Q: What does HSE give for orthorhombic ordered In$_{0.25}$Al$_{0.75}$P (space group Pmm2, no. 25)?
A: The volume is 21.6 Å³ per atom.